Calculations on the reaction Cl* + Ge2H6 → H* + GeH2(GeH3)Cl on Si0.5Ge0.5(100)-(2×1), with one Cl on each dimer atom (1.22 nm² cell) with ωB97M-V//r2SCAN+rVV10 with a CCSD(T) cluster correction (remark: not checked against measurements; one random arrangement of the alloy) yield a reaction energy from the separated reactants to the adsorbed products of -0.14 eV, an overall reaction energy, separated reactants to separated products of 0.22 eV and a desorption energy of the gaseous by-product of 0.36 eV. With r2SCAN+rVV10//rev-vdW-DF2, we obtain for the reaction Ru(C2H5)Cp(CO)2* → Ru(cyclo[CCHCHCHCH])(C2H5)(CO)2* + H* on Ru(10-15) (remark: this method puts whole depositions too far uphill) a ΔE of reaction with adsorbates at infinite separation of -1.78 eV. With ωB97M-V//r2SCAN+rVV10, we obtain for the reaction O-H* + HfCp2Cl2 → O-Hf(C5H5)Cl2* + CpH (HfCp2Cl2 = dichlorobis(cyclopentadienyl)hafnium) on amorphous SiO2 with a methylated surface, used as a model of SiOCH, having 2.8 Si-CH3 and 1.4 OH per square nanometer (A = 1.45 nm² per cell) (remark: not checked against measurements; one patch of a glass that a learned potential made; the slab may have a lower form) a reaction energy from the separated reactants to the adsorbed products of -0.85 eV, an overall reaction energy, separated reactants to separated products of -0.44 eV, an annealed-surface reaction energy, separated reactants to separated products of -0.56 eV and a desorption energy of the gaseous by-product of 0.42 eV. Calculations on SiHOH* → SiOH* + H* on Mo(321) with optB88-vdW//rev-vdW-DF2 (remark: not checked against measurements) yield a ΔE of reaction with adsorbates at infinite separation of -0.48 eV.